Calculated properties

ωB97M-V//r²SCAN+rVV10 gives the etch reaction FeF3(s) + HBr(g) → FeF2Br(g) + HF(g) of bulk FeF3 in R-3c (remark: only r2SCAN+rVV10 has a lab check's verdict) a net reaction energy per atom removed of 2.59 eV.